First-principles data

| Crystal | Symmetry | System | Functional | Enthalpy of formation [eV atom⁻¹] |
|---|---|---|---|---|
| AgInOF2 | Pnma | - | r2SCAN+rVV10 | -1.83 |
| Sc<sub>3</sub>TlB<sub>5</sub> | #164 | - | DFT-r2SCAN | -0.74 |
| SnMo6S8 | R-3 | - | DFT-r2SCAN | -0.75 |
| Mg<sub>6</sub>B<sub>14</sub>O<sub>26</sub>(SO<sub>4</sub>) | #146 | - | DFT-r2SCAN | -2.60 |
| Zn<sub>10</sub>Ti<sub>19</sub>O<sub>48</sub> | #5 | - | DFT-HSE06 | -2.73 |
| BeSiN<sub>2</sub> (beryllium silicon nitride) | #29 | - | DFT-r2SCAN | -1.40 |
| Cu2MgRe2Cl12 | P2 | - | r2SCAN+rVV10 | -1.04 |
| Cs<sub>5</sub>LaBi<sub>4</sub>Te<sub>10</sub> | #63 | - | r2SCAN+rVV10 | -0.94 |
| ZnBeSnSiN<sub>4</sub> | #82 | - | DFT-r2SCAN | -0.69 |
| Bi<sub>3</sub>SbTeSe<sub>3</sub>S<sub>4</sub> | #8 | - | vdW-DF-cx | -0.27 |
| Ir2CuC | P63/mmc | no spin | DFT-r2SCAN | 0.46 |
| Ni<sub>7</sub>MnO<sub>8</sub> | #225 | - | r2SCANh | -1.54 |
| LaNbO<sub>4</sub> (lanthanum niobate) | #13 | - | r2SCAN+rVV10 | -3.46 |
| Mg<sub>4</sub>PoSe<sub>3</sub> | #187 | - | r2SCAN+rVV10 | -1.22 |
| V<sub>2</sub>GeAs<sub>3</sub> | #8 | - | DFT-r2SCAN | -0.33 |
| BaAg<sub>2</sub>SiO<sub>4</sub> | #23 | - | r2SCANh | -2.04 |